Computed values

Ge in Fd$\bar{3}$m, No. 227, V on Ge's site at the intrinsic stacking fault on (111), charge +1 by r2SCAN (VASP) (remark: the charge may not stay on the guest) -> local magnetic moment on V in the site adjacent to the fault plane 2.12 μB, magnetic moment of the vanadium atom at a site remote from the fault plane 2.11 μB
Ag in Fm$\bar{3}$m, No. 225, V on Ag's site at the top of the slip by 1/6[11-2] on (111) by DFT (r2SCAN) -> local magnetic moment on V in the site adjacent to the fault plane 2.92 μB, magnetic moment of the vanadium atom at a site remote from the fault plane 2.90 μB
Al in Fm$\bar{3}$m, No. 225, V on Al's site at the top of the slip by 1/6[11-2] on (111) by DFT (r2SCAN) -> local magnetic moment on V in the site adjacent to the fault plane 1.66 μB, magnetic moment of the vanadium atom at a site remote from the fault plane 1.57 μB
AlNi in Pm$\bar{3}$m, No. 221, V on Ni's site at the antiphase boundary on (110), with a shift of 1/2[1-11], after sliding sideways from the ideal structure by DFT (r2SCAN) -> local magnetic moment on V in the site adjacent to the fault plane 1.85 μB, magnetic moment of the vanadium atom at a site remote from the fault plane 2.01 μB